DFT results

Crystal  Space group  Case  measured  Functional  Calculated lowest direct band-gap energy E_dir [eV]
monoclinic Hf3TiSe8  P2/m  2D slab, 2 ML  -  HSEsol  0.729
trigonal In2Ga2P3As  P3m1  (11-20) facet, 6.0 Å thin film  -  HSE06  1.718
SrSnS2  Pmn21  (100) surface, 10.4 Å film  -  HSE06  1.220
CaBiO2Cl  P21/m  (110) surface, 10.2 Å film  -  sX-LDA  3.982
monoclinic Hg2Zn3Se3Te2  Cm  -  -  N12-SX  0.783
TlCl  Fm-3m  -  TlCl (CsCl structure, Pm-3m): smallest direct gap 3.41 eV (4.2 K, X6+ to X6-)  GW (G0W0@PBE)  3.815
monoclinic ScAgF4  P2_1/c  -  -  HSE06  4.405
tetragonal RbLiBr2  P4/nmm  (0 0 1) facet, 9.6 Å thin film  -  r2SCAN  5.175